Simulation summary

According to DFT-r2SCAN, a Ga atom (bonded to 4 O at 1.83 to 1.84 Å) in amorphous Ga-Zn oxide (Ga:Zn = 2:1) (defect-free, quenched sample 8) (remark: such values missed their lab check; a learned potential made the glass) has a ⁷¹Ga quadrupolar coupling constant C_Q of -5.3 MHz and an EFG asymmetry parameter η of 0.85.
At the DFT-r2SCAN level, a Ga atom (bonded to 4 O; 3.36 Å from the defect) at an O vacancy holding one H (charge +1; as H on metal; the missing O was bonded to 3 Ga; nearest metals Ga at 1.9 Å, Ga at 1.9 Å, Ga at 2.2 Å, Ga at 3.2 Å and Ga at 3.4 Å) in amorphous Ga2O3 (remark: such values missed their lab check; a learned potential made the glass) shows a ⁷¹Ga quadrupolar coupling constant C_Q of 21.1 MHz and an EFG asymmetry parameter η of 0.43.
At the DFT-r2SCAN level, a Ga atom (bonded to 5 O; 3.19 Å from the defect) at an O vacancy with one H 3.0 Å away (charge -1; as H on metal; the missing O was bonded to 3 Ga; the metals nearest to the vacant site are Ga at 1.4 Å, Ga at 1.7 Å, Ga at 2.2 Å, Ga at 3.5 Å and Ga at 3.5 Å) in a-In-Ga-O (cation ratio In:Ga = 1:5) (remark: such values missed their lab check; a learned potential made the glass; metals trap two of the electrons, and in HSE06 such forms are almost never as stable as charge +1; includes a lasting rearrangement of the glass; the sign means little, as η is near 1) shows a ⁷¹Ga quadrupolar coupling constant C_Q of 6.9 MHz and an EFG asymmetry parameter η of 0.92.
At the HSE06 on r²SCAN geometries level, a Ga atom (bonded to 4 O at 1.79 to 1.93 Å) in a-In-Ga-O (cation ratio In:Ga = 1:2) (defect-free, quenched sample 3) (remark: such values missed their lab check; a learned potential made the glass) shows a ⁷¹Ga quadrupolar coupling constant C_Q of 31.5 MHz.